Computed values

When Nb2Ni3Co [R-3m] is calculated with LDA, the volume is 12.1 Å3/atom.
When VMo<sub>2</sub>S<sub>5</sub>Se [No. 156] is calculated with r²SCAN+D3(BJ), the volume is 18.1 Å3/atom.